Ag2GeTeSe2 (space group Cmc21) by HSE06+D3 → highest Γ-point phonon frequency without LO–TO splitting (HSE06) 310 1/cm, HSE06 IR intensity ratio I_max/ΣI 24 %, maximum IR mode intensity calculated with HSE06 165 km/mol per formula unit, total IR intensity per unit volume (HSE06) 4.29 km/mol per Å³